Relaxed structures from a DFT study of a Ga vacancy near the interface of SiO2 on the polar faces of Al0.25Ga0.75N

They can include metastable forms and reference structures, such as a clean host or a free molecule. Learned potentials proposed many of the starting structures, and made any amorphous part.

A periodic cell (Al20Ga58H6N75O73Si33, net moment 3 μB), relaxed in r2SCAN:
265
Lattice="11.4786 0 0 -0.4415 11.4701 0 0.8757 -0.6175 24.9292" pbc="T T T"
N 8.628 7.142 0.489
N 5.626 7.741 0.487
N 9.432 4.105 0.653
N 6.25 4.872 0.713
N 0.205 6.453 0.677
N 7.25 1.864 0.839
N 1.065 3.368 0.842
N 3.265 5.805 0.832
N 7.786 10.3 0.833
N 4.609 11.183 0.823
N 1.915 0.378 0.941
N 10.427 1.08 0.929
N 10.787 9.543 0.87
N 4.125 2.719 0.969
Ga 8.068 5.386 1.237
Ga 11.178 4.691 1.324
Ga 10.337 7.689 1.29
Ga 7.162 8.476 1.287
Ga 6.857 0.059 1.426
Ga 9.051 2.353 1.397
Al 5.059 6.233 1.381
Al 1.074 10.018 1.364
Ga 3.695 0.922 1.494
Al 0.622 1.635 1.497
Ga 5.932 3.153 1.477
Ga 2.8 4.016 1.459
Ga 1.878 7.103 1.485
Al 9.496 10.814 1.457
N 8.057 5.434 3.223
N 7.173 8.47 3.25
N 6.798 0.09 3.342
N 8.995 2.387 3.338
N 11.188 4.684 3.276
N 5.036 6.215 3.29
N 10.3 7.707 3.252
N 1.108 9.988 3.271
N 9.452 10.778 3.325
N 3.734 0.88 3.397
N 0.643 1.643 3.35
N 5.934 3.203 3.396
N 2.826 4.006 3.388
N 1.963 6.991 3.415
N 4.121 9.212 3.524
Ga 9.41 4.194 3.924
Al 6.34 4.976 3.926
Ga 8.519 7.216 3.898
Al 5.423 8.003 3.911
Ga 10.791 9.492 3.911
Ga 7.667 10.249 3.945
Ga 1.956 0.326 3.953
Ga 10.336 1.108 3.954
Ga 7.227 1.872 3.99
Ga 4.151 2.678 4
Ga 1.049 3.439 3.975
Al 3.302 5.75 3.963
Ga 0.158 6.459 3.955
Al 2.422 8.77 3.968
Ga 4.583 10.972 3.957
N 6.351 4.958 5.827
N 5.465 7.99 5.844
N 1.946 0.34 5.883
N 10.332 1.106 5.886
N 7.212 1.84 5.924
N 4.135 2.661 5.93
N 1.009 3.443 5.904
N 9.46 4.204 5.876
N 3.26 5.751 5.861
N 0.186 6.432 5.91
N 8.543 7.234 5.858
N 2.379 8.729 5.908
N 10.777 9.508 5.851
N 7.635 10.299 5.901
N 4.622 11.034 5.949
Al 4.161 9.248 6.422
Al 6.78 0.087 6.514
Ga 3.722 0.842 6.515
Ga 0.625 1.623 6.509
Ga 8.997 2.395 6.48
Ga 5.922 3.186 6.523
Ga 2.795 3.961 6.496
Al 11.191 4.682 6.493
Ga 8.099 5.455 6.534
Ga 5.044 6.235 6.543
Al 1.937 6.972 6.467
Ga 10.31 7.735 6.494
Ga 7.198 8.491 6.534
Ga 1.058 10.025 6.507
Ga 9.437 10.776 6.48
N 6.785 0.106 8.412
N 8.993 2.383 8.401
N 2.819 3.912 8.429
N 11.191 4.655 8.375
N 1.94 6.94 8.369
N 10.289 7.765 8.439
N 4.2 9.224 8.373
N 9.453 10.767 8.417
N 3.682 0.886 8.474
N 0.657 1.579 8.45
N 5.883 3.224 8.477
N 8.052 5.437 8.493
N 5.08 6.233 8.537
N 7.159 8.475 8.5
N 1.071 10.094 8.465
Ga 2.402 8.756 8.911
Ga 10.321 1.101 9.006
Al 4.13 2.673 8.969
Ga 0.126 6.454 8.972
Ga 7.675 10.278 9.031
Ga 4.577 11.03 9.028
Al 1.964 0.366 9.074
Ga 7.226 1.904 9.052
Ga 1.043 3.387 9.078
Ga 9.427 4.159 9.057
Ga 3.295 5.674 9.065
Ga 8.531 7.232 9.138
Ga 10.788 9.531 9.106
Al 6.338 4.947 9.17
Al 5.437 8.004 9.164
N 4.095 2.728 10.808
N 2.376 8.681 10.845
N 10.311 1.117 10.913
N 0.162 6.483 10.898
N 1.993 0.382 11.024
N 7.271 1.913 11
N 1.005 3.305 11.025
N 9.444 4.1 10.97
N 7.707 10.287 10.951
N 4.544 11.018 11.031
N 6.328 4.934 11.135
N 3.218 5.717 11.053
N 8.55 7.236 11.079
N 10.836 9.569 11.107
Al 1.889 6.952 11.177
N 5.357 8.074 11.164
Ga 6.802 0.111 11.538
Ga 3.804 0.989 11.487
Al 0.56 1.534 11.598
Al 9.031 2.364 11.594
Ga 5.836 3.083 11.599
Ga 11.211 4.671 11.559
Ga 1.192 10.034 11.579
Ga 9.447 10.826 11.558
Ga 2.762 3.891 11.691
Ga 8.173 5.405 11.7
Ga 7.23 8.534 11.706
Al 3.954 9.324 11.65
Ga 4.983 6.219 11.834
Ga 10.343 7.734 11.776
O 5.119 2.011 13.052
O 2.665 9.702 13.087
O 11.719 0.949 13.217
H 2.813 3.798 13.211
O 6.949 -0.072 13.309
O 9.315 2.129 13.289
O 11.399 5.147 13.299
H 10.549 7.853 13.289
O 8.701 5.265 13.42
O 7.541 8.904 13.476
O 4.971 6.09 13.672
O 9.09 11.034 13.791
Si 10.302 1.077 13.997
Si 7.506 10.399 14.055
Si 10.094 5.248 14.223
Si 5.236 2.319 14.648
Si 2.98 9.313 14.673
O 6.396 3.47 14.801
O 3.29 7.742 14.759
O 4.338 10.145 14.869
Si 4.152 6.386 15.027
O 3.753 2.731 15.148
O 10.098 6.562 15.214
O 10.169 4.013 15.26
O 3.014 5.25 15.314
O 10.644 1.467 15.53
O 5.681 1.078 15.565
O 6.888 10.449 15.566
O 1.177 3.249 15.714
O 1.791 9.63 15.724
Si 2.715 3.749 15.848
Si 5.361 10.966 15.811
O 7.756 5.586 15.941
Si 11.089 2.963 16.036
Si 7.138 4.073 16.115
Si 8.936 6.675 16.314
O 5.069 6.577 16.397
O 8.551 8.258 16.515
O 10.789 9.695 16.539
O 8.157 3.001 16.777
Si 0.841 9.437 17.032
O 5.951 4.257 17.212
Si 9.376 9.417 17.304
O 4.814 10.654 17.293
O 3.031 3.727 17.419
O 10.657 3.078 17.607
O 8.526 10.77 17.606
Si 5.6 5.752 17.724
O 0.953 7.953 17.727
O 9.466 6.216 17.779
Si 9.103 2.972 18.106
O 1.271 10.571 18.13
O 6.923 6.272 18.566
Si 3.1 4.62 18.741
Si 5.299 -0.275 18.806
O 1.792 5.579 18.81
O 4.385 5.613 18.778
O 9.817 8.933 18.794
Si 8.406 0.079 18.933
O 8.947 1.59 18.914
O 4.391 1.052 19.026
Si 8.449 5.786 18.966
O 6.821 0.128 19.073
O 8.609 4.173 19.094
Si 1.33 7.104 19.075
Si 1.503 -0.318 19.64
O 2.602 7.89 19.703
O 4.374 9.921 19.702
O 1.954 1.217 19.832
O 3.252 3.492 19.887
Si 3.425 1.891 20.043
Si 9.842 9.854 20.136
O 11.01 10.966 20.087
O 11.595 6.968 20.151
O 8.482 10.711 20.233
O 8.955 6.481 20.335
Si 3.147 9.201 20.447
O 1.953 10.261 20.657
Si 10.256 7.162 21.026
O 10.034 8.75 21.281
O 4.069 1.744 21.511
O 3.564 8.743 21.95
O 5.934 -0.09 21.959
Si 5.167 1.193 22.55
O 10.324 6.521 22.552
O 6.123 8.118 22.711
O 1.41 7.303 22.929
Ga 6.03 9.94 22.929
O 6.023 2.433 23.211
Si 2.743 8.137 23.197
O 10.482 1.806 23.336
O 8.809 3.727 23.273
O 11.501 4.247 23.273
O 7.781 6.017 23.27
O 1.677 0.333 23.371
O 2.814 4.77 23.351
O 5.501 5.488 23.412
O 7.634 10.662 23.444
Ga 1.152 5.597 23.625
O 8.697 8.248 23.565
O 10.296 10.261 23.617
Ga 7.065 3.94 23.707
Si 9.195 6.731 23.695
Si 6.441 6.925 23.719
O 4.242 0.49 23.752
Si 10.281 3.331 23.764
Ga 11.429 0.428 23.896
Si 8.827 9.785 23.998
Si 2.901 -0.313 24.131
Si 3.991 5.544 24.064
O 3.718 7.175 24.086
O 2.454 9.468 24.15
H 8.095 1.207 24.744
H 1.993 2.765 24.748
H 11.613 8.99 24.777
N 5.242 9.824 24.754
H 5.06 2.101 24.88

A periodic cell (Al20Ga58H6N75O73Si33, charge +1), relaxed in r2SCAN:
265
Lattice="11.4786 0 0 -0.4415 11.4701 0 0.8757 -0.6175 24.9292" pbc="T T T"
N 8.635 7.129 0.481
N 5.614 7.764 0.49
N 9.44 4.094 0.647
N 6.271 4.876 0.691
N 0.193 6.454 0.668
N 4.577 11.239 0.724
N 7.268 1.867 0.813
N 1.073 3.397 0.826
N 3.303 5.72 0.797
N 7.813 10.273 0.826
N 1.944 0.497 0.935
N 10.444 1.069 0.917
N 10.768 9.536 0.867
N 4.176 2.66 0.98
Ga 8.083 5.379 1.239
Ga 11.158 4.674 1.322
Ga 10.324 7.691 1.303
Ga 7.169 8.468 1.29
Al 0.963 10.223 1.304
Ga 6.87 0.047 1.353
Ga 9.061 2.339 1.388
Ga 2.842 3.931 1.446
Al 5.085 6.226 1.367
Al 0.611 1.685 1.493
Ga 5.963 3.156 1.469
Ga 1.853 6.738 1.515
Al 9.485 10.818 1.466
Ga 3.702 0.908 1.605
N 8.069 5.434 3.218
N 10.305 7.707 3.249
N 7.183 8.469 3.245
N 1.127 9.985 3.172
N 6.794 0.088 3.289
N 0.646 1.651 3.344
N 9.003 2.386 3.326
N 11.2 4.689 3.268
N 5.046 6.216 3.273
N 9.462 10.783 3.325
N 5.945 3.207 3.386
N 2.838 4.007 3.372
N 1.976 7.002 3.357
N 3.736 0.886 3.474
N 4.138 9.228 3.45
Ga 9.415 4.19 3.928
Al 6.354 4.977 3.927
Ga 8.52 7.216 3.906
Al 5.428 8.011 3.896
Al 2.445 8.791 3.926
Ga 10.799 9.492 3.898
Ga 7.665 10.255 3.935
Ga 1.95 0.333 3.967
Ga 10.34 1.113 3.96
Ga 7.232 1.863 3.976
Ga 4.171 2.694 4.027
Ga 1.06 3.441 3.982
Al 3.33 5.744 3.964
Ga 0.146 6.462 3.967
Ga 4.604 10.97 3.977
N 6.357 4.962 5.822
N 3.263 5.756 5.846
N 5.462 7.998 5.826
N 10.793 9.509 5.831
N 1.944 0.333 5.882
N 10.339 1.109 5.883
N 7.217 1.837 5.909
N 4.144 2.67 5.942
N 1.018 3.445 5.902
N 9.469 4.205 5.871
N 0.199 6.436 5.899
N 8.55 7.237 5.856
N 2.389 8.733 5.861
N 7.641 10.303 5.887
N 4.632 11.028 5.949
Al 4.166 9.248 6.44
Al 6.79 0.088 6.521
Ga 3.728 0.842 6.517
Ga 0.629 1.624 6.52
Ga 9 2.394 6.483
Ga 5.935 3.189 6.531
Ga 2.801 3.967 6.509
Al 11.199 4.683 6.498
Ga 8.106 5.457 6.538
Ga 5.052 6.241 6.544
Al 1.948 6.981 6.465
Ga 10.317 7.742 6.498
Ga 7.2 8.496 6.531
Ga 1.068 10.02 6.515
Ga 9.446 10.776 6.477
N 6.792 0.107 8.412
N 8.999 2.382 8.398
N 2.825 3.917 8.432
N 11.2 4.66 8.373
N 1.948 6.948 8.357
N 10.299 7.768 8.436
N 4.201 9.225 8.374
N 9.462 10.764 8.409
N 3.688 0.887 8.467
N 0.666 1.579 8.452
N 5.892 3.225 8.476
N 8.059 5.438 8.489
N 5.085 6.235 8.53
N 7.164 8.477 8.491
N 1.082 10.092 8.464
Ga 2.407 8.754 8.934
Ga 10.327 1.098 9.011
Al 4.137 2.674 8.973
Ga 0.137 6.458 8.98
Ga 7.684 10.278 9.036
Ga 4.582 11.034 9.04
Al 1.976 0.368 9.087
Ga 7.233 1.905 9.06
Ga 1.049 3.388 9.085
Ga 9.435 4.16 9.058
Ga 3.297 5.682 9.072
Ga 8.538 7.234 9.138
Ga 10.797 9.534 9.118
Al 6.344 4.948 9.172
Al 5.443 8.006 9.168
N 4.103 2.728 10.807
N 10.317 1.115 10.913
N 0.17 6.483 10.902
N 2.381 8.679 10.861
N 2.007 0.386 11.032
N 7.275 1.912 11.005
N 1.009 3.304 11.026
N 9.45 4.098 10.966
N 7.716 10.286 10.95
N 4.55 11.019 11.033
N 6.332 4.932 11.132
N 3.221 5.719 11.052
N 8.557 7.235 11.075
N 10.845 9.572 11.112
Al 1.893 6.952 11.211
N 5.363 8.075 11.16
Ga 6.809 0.107 11.542
Ga 3.822 0.998 11.526
Al 0.567 1.532 11.603
Al 9.037 2.364 11.596
Ga 5.839 3.08 11.604
Ga 11.214 4.669 11.563
Ga 1.201 10.041 11.603
Ga 9.453 10.826 11.577
Ga 2.768 3.89 11.689
Ga 8.177 5.404 11.699
Ga 7.236 8.532 11.706
Al 3.962 9.328 11.66
Ga 4.99 6.219 11.832
Ga 10.348 7.735 11.781
O 5.096 1.97 13.046
O 2.659 9.722 13.098
O 11.721 0.936 13.216
H 2.821 3.792 13.206
O 6.948 -0.079 13.313
O 9.32 2.122 13.288
O 11.396 5.139 13.302
H 10.552 7.85 13.295
O 8.697 5.249 13.416
O 7.542 8.896 13.475
O 4.975 6.09 13.664
O 9.091 11.025 13.776
Si 10.304 1.068 13.997
Si 7.505 10.39 14.058
Si 10.087 5.234 14.226
Si 5.214 2.277 14.652
O 3.249 7.717 14.725
Si 2.97 9.297 14.679
O 6.38 3.425 14.795
O 4.353 10.085 14.881
Si 4.134 6.375 15.008
O 3.73 2.702 15.135
O 10.088 6.549 15.212
O 10.155 3.997 15.26
O 3.003 5.229 15.273
O 10.636 1.449 15.532
O 5.64 1.032 15.576
O 6.894 10.441 15.57
O 1.16 3.235 15.707
O 1.798 9.625 15.746
Si 2.699 3.735 15.824
Si 5.357 10.923 15.828
O 7.745 5.564 15.932
Si 11.075 2.948 16.039
Si 7.121 4.051 16.104
Si 8.924 6.656 16.311
O 5.045 6.572 16.38
O 8.549 8.241 16.52
O 10.792 9.679 16.564
O 8.136 2.98 16.775
Si 0.848 9.446 17.057
O 5.93 4.249 17.193
Si 9.371 9.396 17.316
O 4.825 10.584 17.313
O 3.023 3.738 17.391
O 10.636 3.056 17.609
O 8.512 10.743 17.624
Si 5.586 5.746 17.705
O 9.454 6.193 17.776
O 0.988 7.979 17.781
Si 9.081 2.95 18.105
O 1.267 10.591 18.148
O 6.91 6.26 18.552
Si 3.089 4.626 18.714
Si 5.28 -0.315 18.817
O 1.784 5.583 18.806
O 4.374 5.615 18.764
O 9.809 8.911 18.809
Si 8.385 0.057 18.945
O 8.918 1.57 18.917
O 4.355 1.011 18.974
Si 8.431 5.765 18.956
O 6.798 0.099 19.1
O 8.587 4.153 19.092
Si 1.342 7.102 19.112
Si 1.49 -0.324 19.664
O 3.225 3.486 19.846
O 2.606 7.85 19.812
O 4.348 9.913 19.768
O 1.956 1.203 19.88
Si 3.43 1.891 19.995
Si 9.83 9.839 20.144
O 10.995 10.954 20.106
O 11.591 6.948 20.171
O 8.467 10.693 20.249
O 8.938 6.458 20.333
Si 3.125 9.19 20.523
O 1.917 10.237 20.689
Si 10.237 7.142 21.014
O 10.013 8.726 21.291
O 4.168 1.814 21.423
O 5.976 -0.044 21.986
O 3.505 8.788 22.072
Si 5.213 1.27 22.501
O 10.314 6.481 22.547
O 6.102 8.162 22.738
Ga 6.07 9.979 22.947
O 1.348 7.35 22.985
O 6.077 2.495 23.182
O 8.875 3.769 23.25
O 11.562 4.194 23.282
O 2.802 4.851 23.311
O 7.752 5.999 23.278
Si 2.671 8.176 23.305
O 1.7 0.3 23.363
O 10.479 1.773 23.352
O 5.438 5.61 23.382
O 7.675 10.671 23.487
Ga 1.122 5.614 23.581
O 8.681 8.22 23.557
O 10.332 10.216 23.614
O 4.206 0.674 23.689
Ga 7.135 3.951 23.684
Si 9.188 6.701 23.685
Si 6.436 6.956 23.718
Si 10.317 3.308 23.757
Ga 11.453 0.395 23.872
Si 8.859 9.754 23.993
Si 2.97 -0.25 24.131
Si 3.968 5.595 24.061
O 3.579 7.213 24.303
O 2.365 9.489 24.289
N 4.991 10.179 24.6
H 8.127 1.228 24.718
H 1.992 2.785 24.73
H 11.562 8.987 24.776
H 5.072 1.996 24.893

A periodic cell (Al20Ga58H6N75O73Si33, charge +2, net moment 1 μB), relaxed in r2SCAN:
265
Lattice="11.4786 0 0 -0.4415 11.4701 0 0.8757 -0.6175 24.9292" pbc="T T T"
N 8.628 7.148 0.481
N 5.607 7.778 0.457
N 9.421 4.107 0.63
N 6.258 4.881 0.676
N 0.187 6.469 0.654
N 7.243 1.863 0.809
N 1.059 3.412 0.812
N 3.298 5.727 0.777
N 10.773 9.552 0.845
N 7.791 10.302 0.806
N 4.618 11.167 0.757
N 1.901 0.517 0.92
N 10.426 1.088 0.898
N 4.169 2.679 0.938
Ga 8.072 5.393 1.237
Ga 11.143 4.692 1.313
Ga 10.324 7.704 1.302
Ga 7.163 8.472 1.282
Al 0.956 10.232 1.323
Ga 9.052 2.363 1.386
Ga 2.827 3.95 1.437
Al 5.075 6.24 1.355
Al 9.487 10.83 1.45
Ga 6.952 0.086 1.463
Al 0.58 1.713 1.495
Ga 5.954 3.174 1.474
Ga 1.845 6.738 1.511
Ga 3.645 0.971 1.562
N 8.063 5.444 3.209
N 10.302 7.721 3.242
N 7.18 8.482 3.232
N 1.126 9.996 3.172
N 6.804 0.101 3.339
N 0.641 1.662 3.338
N 8.997 2.397 3.318
N 11.194 4.701 3.256
N 5.043 6.229 3.257
N 1.975 7.011 3.347
N 9.459 10.792 3.307
N 3.742 0.888 3.417
N 5.941 3.217 3.381
N 2.836 4.011 3.356
N 4.137 9.244 3.414
Ga 9.413 4.204 3.93
Al 6.348 4.992 3.928
Ga 8.517 7.225 3.906
Al 5.425 8.024 3.893
Al 2.448 8.799 3.923
Ga 10.795 9.502 3.903
Ga 1.949 0.344 3.963
Ga 10.335 1.122 3.965
Ga 7.235 1.893 4.004
Ga 4.168 2.7 4.022
Ga 1.054 3.455 3.982
Al 3.328 5.752 3.961
Ga 0.142 6.473 3.967
Ga 7.68 10.25 3.962
Ga 4.595 10.974 3.988
N 6.353 4.972 5.817
N 3.262 5.763 5.838
N 5.458 8.012 5.817
N 10.793 9.52 5.828
N 1.949 0.344 5.87
N 10.337 1.117 5.881
N 7.216 1.85 5.92
N 4.14 2.674 5.929
N 1.016 3.455 5.896
N 9.466 4.214 5.867
N 0.197 6.446 5.892
N 8.547 7.246 5.851
N 2.394 8.743 5.851
N 7.643 10.309 5.896
N 4.628 11.037 5.943
Al 6.789 0.096 6.53
Ga 3.726 0.851 6.529
Ga 0.629 1.633 6.523
Ga 9.002 2.405 6.495
Ga 5.929 3.201 6.54
Ga 2.799 3.975 6.511
Al 11.197 4.693 6.501
Ga 8.103 5.466 6.543
Ga 5.048 6.252 6.548
Al 1.948 6.99 6.464
Ga 10.315 7.751 6.503
Ga 7.196 8.501 6.542
Al 4.164 9.255 6.455
Ga 1.07 10.029 6.516
Ga 9.449 10.785 6.492
N 6.789 0.114 8.415
N 0.667 1.585 8.45
N 8.999 2.389 8.403
N 2.825 3.924 8.429
N 11.199 4.668 8.372
N 1.947 6.956 8.351
N 10.298 7.776 8.436
N 4.2 9.232 8.378
N 9.462 10.771 8.415
N 3.688 0.895 8.469
N 5.888 3.232 8.478
N 8.057 5.445 8.488
N 5.083 6.243 8.528
N 7.161 8.483 8.495
N 1.082 10.101 8.461
Ga 2.404 8.759 8.941
Ga 10.327 1.105 9.021
Al 4.135 2.682 8.983
Ga 0.138 6.465 8.986
Ga 7.683 10.285 9.046
Al 1.975 0.374 9.096
Ga 7.231 1.911 9.069
Ga 1.048 3.395 9.091
Ga 9.434 4.168 9.066
Ga 3.294 5.69 9.078
Ga 8.537 7.241 9.146
Ga 10.798 9.541 9.127
Ga 4.581 11.042 9.054
Al 6.342 4.956 9.178
Al 5.441 8.012 9.179
N 4.101 2.736 10.813
N 10.317 1.12 10.918
N 0.17 6.488 10.905
N 2.379 8.684 10.864
N 2.009 0.392 11.037
N 7.273 1.917 11.011
N 1.009 3.309 11.028
N 9.449 4.104 10.97
N 7.715 10.291 10.957
N 4.548 11.025 11.04
N 6.332 4.938 11.135
N 3.22 5.726 11.054
N 8.556 7.24 11.08
N 10.845 9.578 11.116
Al 1.892 6.958 11.226
N 5.362 8.078 11.166
Ga 3.824 1.007 11.544
Ga 6.809 0.112 11.553
Al 0.568 1.537 11.611
Al 9.037 2.369 11.604
Ga 5.837 3.086 11.611
Ga 11.214 4.674 11.569
Ga 1.201 10.047 11.613
Ga 9.453 10.831 11.589
Ga 2.766 3.897 11.697
Ga 8.177 5.409 11.707
Ga 7.235 8.537 11.715
Al 3.961 9.333 11.667
Ga 4.988 6.221 11.843
Ga 10.348 7.74 11.788
O 5.085 1.966 13.048
O 2.66 9.72 13.101
O 11.721 0.934 13.22
H 2.819 3.804 13.215
O 6.946 -0.077 13.323
O 9.321 2.123 13.294
O 11.398 5.139 13.307
H 10.551 7.853 13.302
O 8.699 5.247 13.422
O 7.538 8.898 13.483
O 4.97 6.063 13.673
O 9.09 11.025 13.778
Si 10.305 1.068 14.003
Si 7.504 10.392 14.067
Si 10.09 5.228 14.232
Si 5.208 2.271 14.655
O 3.25 7.7 14.713
Si 2.976 9.281 14.678
O 6.381 3.411 14.796
O 4.363 10.061 14.881
Si 4.136 6.363 15.02
O 3.728 2.7 15.145
O 10.09 6.541 15.222
O 10.156 3.989 15.265
O 3.008 5.222 15.318
O 10.636 1.443 15.54
O 5.627 1.023 15.576
O 6.895 10.443 15.582
O 1.16 3.231 15.725
O 1.808 9.606 15.751
Si 5.352 10.916 15.825
Si 2.699 3.723 15.852
O 7.745 5.55 15.939
Si 11.075 2.942 16.047
Si 7.119 4.037 16.106
Si 8.923 6.641 16.316
O 5.051 6.574 16.389
O 8.542 8.226 16.527
O 10.799 9.644 16.561
O 8.131 2.966 16.785
Si 0.855 9.418 17.054
O 5.925 4.24 17.192
Si 9.379 9.374 17.312
O 4.8 10.59 17.311
O 3.015 3.7 17.425
O 10.633 3.048 17.617
O 8.536 10.732 17.625
Si 5.588 5.738 17.707
O 9.454 6.181 17.785
O 1.003 7.954 17.785
Si 9.08 2.94 18.111
O 1.262 10.57 18.146
O 6.91 6.247 18.563
Si 3.102 4.6 18.738
Si 5.283 -0.327 18.815
O 1.795 5.555 18.844
O 4.378 5.6 18.77
O 9.814 8.892 18.811
Si 8.393 0.044 18.935
O 8.918 1.558 18.927
O 4.373 0.998 19.04
Si 8.43 5.75 18.962
O 6.806 0.069 19.089
O 8.585 4.138 19.105
Si 1.35 7.079 19.117
Si 1.482 -0.33 19.651
O 2.605 7.837 19.828
O 4.371 9.889 19.77
O 1.937 1.203 19.861
O 3.267 3.47 19.887
Si 3.414 1.871 20.029
Si 9.829 9.824 20.138
O 10.99 10.944 20.11
O 11.598 6.941 20.181
O 8.939 6.443 20.343
O 8.454 10.667 20.252
Si 3.124 9.188 20.508
O 1.929 10.248 20.678
Si 10.239 7.137 21.009
O 10.003 8.719 21.295
O 4.067 1.734 21.509
O 5.981 -0.06 21.91
O 3.524 8.812 22.064
Si 5.19 1.209 22.512
O 10.33 6.498 22.558
Ga 6.207 9.926 22.624
O 6.111 8.133 22.665
O 1.357 7.398 23.014
O 6.045 2.436 23.198
O 8.843 3.748 23.23
O 1.689 0.31 23.323
O 10.472 1.791 23.326
O 11.542 4.22 23.279
O 2.788 4.872 23.292
O 7.767 6.005 23.264
Si 2.708 8.186 23.298
O 5.451 5.59 23.362
O 7.666 10.653 23.402
Ga 1.108 5.642 23.567
O 8.668 8.23 23.558
O 10.321 10.236 23.61
O 4.295 0.462 23.723
Si 10.298 3.323 23.738
Ga 7.11 3.929 23.674
Si 9.193 6.713 23.683
Si 6.447 6.944 23.688
Ga 11.438 0.419 23.856
Si 3.97 5.593 24.038
Si 8.851 9.765 23.976
Si 2.919 -0.253 24.119
O 3.625 7.217 24.267
O 2.479 9.502 24.322
H 8.102 1.204 24.714
H 1.971 2.808 24.717
N 5.281 9.959 24.699
H 5.105 2.06 24.848
H 11.574 8.987 24.752
